First-principles data

r2SCAN run on complex of one oxygen vacancy and 2 fluorine atoms near the interface of orthorhombic-phase HfO2(100) on amorphous SiO2, orthorhombic HfO2 side, distance to interface 1 = 0.3 Å (remark: one site in one model; not checked against measurements) finished: binding energy (positive if bound) relative to 2 separate atoms of interstitial F 6.0 Å into the amorphous SiO2 (Fermi level at the VBM of orthorhombic HfO2) = 6.29 eV, binding energy (positive if bound) relative to 2 separate atoms of interstitial F 6.0 Å into the amorphous SiO2 (Fermi level at mid-gap of orthorhombic HfO2) = 5.08 eV, binding energy (positive if bound) relative to 2 separate atoms of interstitial F 6.0 Å into the amorphous SiO2 (Fermi level at the CBM of orthorhombic HfO2) = -0.05 eV